DFT results

MACE-MPA-0+D3(BJ) (machine-learned potential) predicts that YBiAl2O6 (space group I-42m, tetragonal) has a formation energy of -2.92 eV per atom.